Formula & Space group & Case & Method & Magnetic moment [μB/atom] \\
\hline
CoPt5Zn4 & P4/mmm & -0.5% biaxial strain in the (001) plane & DFT-PBEsol & 0.24 \\